Simulation summary

compound, space group, case, theory, result
SnSSe, P3m1, on the lattice of GeSSe, PBE+D3(BJ), bulk modulus 73 GPa
Li2AgSb, Cmcm, +0.8% biaxial strain in the (001) plane, r2SCAN, theoretical smallest direct gap 0.547 eV